First-principles data

r2SCAN-D4//ωB97X-D3(BJ) gives the NCl2 + Cl channel of gas-phase NCl3 dissociation (remark: not checked against measurements) a bond dissociation energy at 0 K of 1.29 eV.
r2SCAN + Boltzmann transport with a constant mean free path gives Ni2TiSn in Fm-3m (r2SCAN structure) (remark: not checked against measurements; the lattice has imaginary phonons at 295 K in one or more functionals) an orbital contribution to the transverse MR ratio (3-axis avg., B·λ = 100 T·nm) of 0.56 %, an orbital contribution to the transverse MR ratio (3-axis avg., B·λ = 1000 T·nm) of 35 %, a relative resistivity change from orbital motion in a longitudinal magnetic field, averaged over three axes at Bℓ = 100 T nm of 0.16 % and a relative resistivity change from orbital motion in a longitudinal magnetic field, averaged over three axes at Bℓ = 1000 T nm of 2.7 %.
r2SCAN ΔSCF on r2SCAN+rVV10 geometries gives a Xe atom (no bond to the surface) of reacted XeF2 (split into Xe (with no bond to the surface), HF (with H from the slab, with no bond to the surface) and F (on Si)) on hydrogen-terminated 4H-SiC(0001) with a single Si–H bond on every outermost Si atom (adsorbed at an areal density of 1.02/nm²) (remark: not checked against measurements; other products may be lower) a XPS chemical shift of Xe 3d5/2 vs. Xe bonded to 2 F in XeF2(g) of -4.47 eV, an initial-state contribution to the Xe 3d5/2 core-level shift relative to Xe bonded to 2 F in gas-phase XeF2 of -3.60 eV and a final-state contribution to the Xe 3d5/2 core-level shift relative to Xe bonded to 2 F in gas-phase XeF2 of -0.87 eV.
r2SCAN+rVV10//rev-vdW-DF2 gives Ta(NH3)I3* dissociation to Ta(NH3)I2* + I* over ε-TaN(10-11) with N termination (remark: this method puts whole depositions too far uphill) a reaction energy at infinite separation of the adsorbed species of -0.69 eV.
optB88-vdW on rev-vdW-DF2 geometries gives an ordered monolayer of the phosphonic acid C8H19O3P (R-PO(OH)2 → RPO3H* + ½ H2, R = octyl) on (111) face of bare copper (grafting density 5.21 molecules/nm², 2 per simulation cell) (remark: not checked against measurements; noisy by about 0.05 eV) a work function of the unfunctionalized surface of 5.09 eV.
LAK on r2SCAN geometries predicts that a Zn atom (bonded to 4 O; 2.93 Å from the defect) at interstitial H (charge -1; as H on metal; nearest metals Zn at 1.7 Å, In at 1.8 Å, Zn at 2.9 Å, Ga at 3.2 Å and In at 3.4 Å) in amorphous InGaZnO4 quenched at 270 K/ps (remark: such values missed their lab check; a learned potential made the glass; usually not the lowest form at this charge; includes a lasting rearrangement of the glass) has a C_Q(⁶⁷Zn) of 13.5 MHz.
r2SCAN ΔSCF on r2SCAN+rVV10 geometries gives a surface Mo atom (bonded to O and 10 Mo, and to N of the adsorbate; 1.0 Å below the adsorbate-free surface's top heavy atom) beside intact adsorbed NH3 on Mo(110), with half a layer of O in threefold hollows (2×1) (coverage 0.89 per nm²) a Mo 3d5/2 binding energy (referenced to the Fermi level, calibrated to one measured line) of 228.13 eV, a molybdenum 3d5/2 core-electron binding energy shift (ΔCEBE) from the same level in the substrate of 0.24 eV, a Mo 3d5/2 BE shift from the substrate line (initial-state part only) of 0.39 eV and a Mo 3d5/2 core-level shift from the substrate line (final-state part only) of -0.15 eV.
r2SCAN+rVV10 gives the band of the torsion of OH bonded to Si (mixed with the motion of the slab's own bonds; skeletal bend at Si bonded to four O; 5 modes per cell) on α-quartz SiO2(10-10) with 7.6 vicinal silanols per nm² (1.3 nm² cell) (remark: not checked against measurements; less sure, as it couples to atoms that were held) an IR band intensity per simulation cell (electric field along the surface normal) of 11 km/mol.
rev-vdW-DF2 gives the formation of adsorbed 1,5-cyclooctadiene and O* from cyclo[CH(O)CH2CH2CHCHCH2CH2CH]* on Ru(0001) (cod: 1,5-cyclooctadiene) (remark: not checked against measurements) a reaction energy at infinite separation of the adsorbed species of -1.00 eV.
rev-vdW-DF2 gives the reaction 2 Ru(CO)4(g) + 3 SiH3N(CH3)2(g) → Ru2Si3(s) + 3 CH3NCH2(g) + 8 CO(g) + 6 H2(g) (remark: this method missed its lab check, putting depositions too far uphill) a reaction energy without zero-point or thermal corrections of 4.81 eV, a reaction free energy ΔG(T = 200 °C, p_i = 1 bar for each gas) of -3.50 eV, a reaction free energy ΔG(T = 300 °C, p_i = 1 bar for each gas) of -5.01 eV and a reaction free energy ΔG(T = 400 °C, p_i = 1 bar for each gas) of -6.51 eV.
ωB97M-V//ωB97X-D3(BJ) gives the gas-phase dissociation SbH2(SMe) → SbH2 + SMe (remark: not checked against measurements) a bond dissociation energy at 0 K of 2.33 eV.
r2SCAN predicts that an O atom (bonded to 2 Ga and 1 Zn; 2.86 Å from the defect) at an O vacancy holding two H (charge +2; as one H on metal and a hydroxyl; the missing O was bonded to 1 Ga and 3 Zn; nearest metals Ga at 1.7 Å, Zn at 2.1 Å, Zn at 2.2 Å, Zn at 2.7 Å and Ga at 3.0 Å) in non-crystalline In–Ga–Zn oxide with [In]:[Ga]:[Zn] = 1:3:2 (remark: such values missed their lab check; a learned potential made the glass; includes a lasting rearrangement of the glass) has an electric quadrupole coupling constant C_Q of the O-17 nucleus of 5.71 MHz and a η (EFG) of 0.33.
HSE06 gives V_C near the interface of 4H-SiC with SiO2 on both polar c-plane faces (in 4H-SiC at a depth of 3.8 Å from its Si-face (0001) interface with SiO2 (no. 1), 4 Si in the site's first shell) (remark: one site in one model; this method missed its lab check) an optical charge-transition level from charge +2 to +1, relative to the 4H-SiC VBM of 1.81 eV, a lattice relaxation energy following the vertical +2 → +1 transition of 0.42 eV, an optical charge-transition level from charge +1 to +2, relative to the 4H-SiC VBM of 0.90 eV, a lattice relaxation energy following the vertical +1 → +2 transition of 0.49 eV and a total mass-weighted displacement, +2/+1 of 1.5 amu^½ Å.
ωB97M-V without VV10//ωB97X-D3(BJ) gives gaseous SnH2(NMe3) (name: dihydrido(trimethylamine)tin) (remark: not checked against measurements) an orientationally averaged static electronic polarizability of 14.9 Å^3.
harmonic transition-state theory on rev-vdW-DF2 predicts that the elementary step PF* → F* + P* on the Ru/Si-terminated (110) surface of RuSi in the CsCl structure (remark: this method missed its lab check on barriers) has a log10 of the forward rate constant in s⁻¹ at 200 °C of 9.4, a log10 of the forward rate constant in s⁻¹ at 300 °C of 10.0, a log10 of the forward rate constant in s⁻¹ at 400 °C of 10.4 and a base-10 logarithm of the per-site reverse rate constant in s⁻¹ at 300 °C and unit coverages of 5.7.
ωB97X-D3(BJ) gives gaseous CoF(NH2)⁺ (quintet, cation of: amidofluorocobalt) (remark: a ground state's spin is unsure) a zero-point energy E_ZP of 0.709 eV, a harmonic frequency of the softest vibrational mode of 76 cm⁻¹ and a highest harmonic vibrational frequency of 3541 cm⁻¹.
ωB97X-D3(BJ) gives gaseous Rh(C5Me5)(cod)⁺ (doublet, cation of: (1,5-cyclooctadiene)(pentamethylcyclopentadienyl)rhodium) a zero-point energy E_ZP of 11.146 eV.
ωB97X-D3(BJ) predicts that an intermediate of the gas-phase ligand exchange HfI4 + BH3 → HfHI3 + BH2I (singlet, with both the old and the new bonds) has a boron–iodine distance for the bond that the reaction forms of 2.27 angstrom and a Mayer bond order for the boron–iodine bond established in the course of the reaction of 0.81.
ωB97M-V//r2SCAN+rVV10 gives the reaction Ga* + F* + HCl(g) → GaCl* + HF(g) at a top Ga atom (originally bonded to 5 F) on amorphous GaF3 (cell area 1.39 nm²) (remark: not checked against measurements; one site of one small amorphous model) a ligand uptake energy (negative = exothermic) of -0.40 eV.
PBE0-D3(BJ)//ωB97X-D3(BJ) gives the product complex of the gas-phase reaction Ru(C2H5)Cp(CO)2 + Si(O)(OSiH3)3 → Ru(CH3CH)Cp(CO)2 + Si(OH)(OSiH3)3 (doublet; second reactant: a molecular model of a non-bridging oxygen, which is an Si-O radical; surface modeled: silica) (remark: not checked against measurements) a 298 K enthalpy referenced to the isolated reactants of -157.3 kJ/mol.
r2SCAN+rVV10 gives OH at the mono-H-terminated Si(110) surface, one H per topmost Si (molecularly adsorbed at 0.80 per nm²) (remark: a bond of the surface opens) an E_def,surf of 2.57 eV, an E_def(adsorbate) of 0.00 eV, an adsorbate-surface interaction energy relative to the deformed fragments of -4.79 eV, an E_ads,nl (nonlocal dispersion part of the adsorption energy) of -0.07 eV, a zero-point energy change upon adsorption (ΔZPE) of 0.13 eV and a maximum adsorbate vibrational wavenumber (harmonic approximation) of 3757 cm⁻¹.
r2SCAN+rVV10 gives the coherent Ir/ZrN(100) film-substrate system, with Ir strained to the bare substrate (3 atomic layers) a surface work function of 4.31 eV, a minimum interatomic distance between the first monolayer and substrate N of 2.05 angstrom, a Bader charge per atom in the first layer of -0.26 e, a magnitude of the Hirshfeld spin moment per top-layer atom of 0.00 Bohr magnetons and a first moment of the top layer's d-projected DOS relative to E_F of -2.13 eV.
PBEsol ΔSCF on r2SCAN+rVV10 geometries predicts that a C atom (in C3H9Si; bonded to 3 H and Si; one of 3 alike) of the adsorbed product of the step SiMe3Cl → SiMe3* + Cl* on clean TiN(100) surface (adsorbed at an areal density of 0.86/nm²) (remark: its lab check passed, but had no case like this; the product may have lower forms) has a C 1s binding energy (referenced to the Fermi level, calibrated to one measured line) of 285.07 eV.
LAK ΔSCF on r2SCAN geometries gives an In atom (neighbours O at 2.10, 2.12, 2.28, 2.32 and 2.34 Å; H at 1.82 Å; nearest metal In at 3.15 Å; 1.81 Å from the defect) at an O vacancy holding one H (charge -1; as H on metal; the missing O was bonded to 3 In and 1 Ga; nearest metals In at 1.8 Å, In at 2.4 Å, Ga at 2.6 Å, In at 3.5 Å and In at 3.6 Å) in non-crystalline In–Ga–Zn oxide with [In]:[Ga]:[Zn] = 2:1:1 (remark: not checked against measurements; a learned potential made the glass; it may ionize in a larger cell; metals trap two of the electrons, and in HSE06 such forms are almost never as stable as charge +1; includes a lasting rearrangement of the glass; without the cell's charged background, about 0.2 eV higher per unit of positive charge) an E_B(In 3d) − ⟨E_B(In 3d, defect-free film)⟩ of -0.33 eV.
rev-vdW-DF2 gives Ni(acac) adsorbed on Al/Ni-terminated NiAl(110) (acac: acetylacetonate) (remark: this method missed its lab check) a reaction energy to form it from solid nickel and gaseous CH4, H2O and H2 of 4.71 eV.
harmonic transition-state theory on optB88-vdW//rev-vdW-DF2 gives Al(C2H5)I2* → Al(C2H5)I* + I* on Al/Sc-terminated Al3Sc(111) (remark: the same calculation in rev-vdW-DF2 missed its lab check on barriers) a log10 of the forward rate constant in s⁻¹ at 200 °C of 11.1, a log10 of the forward rate constant in s⁻¹ at 300 °C of 11.4, a log10 of the forward rate constant in s⁻¹ at 400 °C of 11.6, a base-10 logarithm of the per-site reverse rate constant in s⁻¹ at 300 °C and unit coverages of 10.7 and a log10 of the probability of reaction per surface impingement from the gas at 300 °C of 0.0.
r2SCAN predicts that an O atom (bonded to 3 In at 2.08 to 2.20 Å) (the higher in coupling of 2 such) in amorphous In2O3 (sample 1, generated by quenching, no defect introduced) (remark: such values missed their lab check; a learned potential made the glass) has an electric quadrupole coupling constant C_Q of the O-17 nucleus of 3.47 MHz and a η (EFG) of 0.81.
r2SCAN ΔSCF on r2SCAN+rVV10 geometries gives a Cl atom (in Cl3Hf; bonded to Hf; accepting an H bond from O; one of 3 alike) of the adsorbed product of the step O-H* + HfCl4 → O-HfCl3* + HCl on hydroxylated rutile SnO2(110), with 4.7 terminal OH and 4.7 bridging OH per nm² (adsorbed at an areal density of 0.78/nm²) (remark: not checked against measurements; the product may have lower forms) a Cl 2p3/2 binding energy minus that of Cl bonded to Hf in gaseous HfCl4 of -2.34 eV, a Cl 2p3/2 BE shift, initial-state part (reference: Cl bonded to Hf in gas-phase HfCl4) of -1.35 eV and a core-hole screening part of the Cl 2p3/2 CLS relative to Cl bonded to Hf in an isolated HfCl4 molecule of -0.99 eV.
r2SCAN+rVV10 predicts that one Re atom on free-standing monolayer 1T-SnS2 with two S vacancies, one in each face and as close as they can be (at the transition state for passing through) (remark: the top is a crossing of two electronic states) has an atom-to-midplane distance of the sheet of 0.89 angstrom, a Bader charge on the Re atom of 0.41 e, a Hirshfeld moment on Re of 0.62 Bohr magnetons, a total magnetisation of 1 Bohr magnetons, a shortest Re–S distance d_min of 2.22 angstrom and a shortest Re–Sn distance d_min of 2.73 angstrom.
ωB97M-V//ωB97X-D3(BJ) gives the gas-phase dissociative electron attachment e⁻ + PtBr2(CO)2 → PtBr(CO)2 + Br⁻ (remark: not checked against measurements) a thermochemical threshold at 0 K of -0.48 eV.
RPBE-D3//r2SCAN+rVV10 gives MoCl5 adsorbed on AlN(0001) with NH2 on 3/4 of the top Al atoms and NH3 on the remaining 1/4 (coverage 1.00 per nm², reacted: split into MoNH2Cl4 (with NH2 from the surface, unbound) and Cl (on Al), 1 Mo-Cl bond opened) (remark: not checked against measurements; the slab has an unscreened polarization field; other products may be lower) a reactive adsorption energy relative to the gas-phase molecule (negative = exothermic) of -1.57 eV.
RPBE//rev-vdW-DF2 predicts that the reaction ZnCl2* → ZnCl* + Cl* on W(110) (remark: no saddle was found on the path; a reactant or product has no intact minimum) has a barrier along the proposed path, relative to the gas-phase reactant of -1.20 eV.